Computed values

4H-SiC [P63mc], interstitial Ni, 4H polytype, charge +1, spin 1/2, about Cs symmetry, nucleus: Ni with 4 C at 1.90 to 2.07 Å and 6 Si at 2.22 to 2.37 Å, part of the defect and with the most spin by PBEsol on HSE06 geometries (remark: not checked against measurements) => quadrupole coupling eQVzz/h of ⁶¹Ni -20.9 MHz